Crystal & System & Functional & Remark & Lower bound on the base-10 logarithm of the uptake rate on Mo(110) relative to AlN at 250 °C & Lower bound on the base-10 logarithm of the uptake rate on Mo(110) relative to AlN at 400 °C & Lower bound on the base-10 logarithm of the uptake rate on Mo(110) relative to AlN at 550 °C & log10(uptake rate on Mo(110) / uptake rate on AlN) at 250 °C, upper limit & log10(uptake rate on Mo(110) / uptake rate on AlN) at 400 °C, upper limit & log10(uptake rate on Mo(110) / uptake rate on AlN) at 550 °C, upper limit \\
\hline
Mo(110) (bare) vs. AlN(0001) (top Al atoms: 75% NH2, 25% NH3) & initial uptake of MoO2Cl2 after the inhibitor acetylacetone (enol) (100 Pa; a full layer wherever it stays), 10 Pa precursor partial pressure & transition-state theory on r2SCAN+rVV10 (no better than guessing on published processes) & this method missed its lab check on sticking probabilities; first steps on ideal surfaces, not a film's selectivity; the limits are for a further step that takes 1 s or no time; this approach missed its lab check on selectivity; uptake on AlN is rough; uptake on Mo(110) is rough & 0.6 & 0.4 & -1.7 & 3.9 & 2.9 & 2.9 \\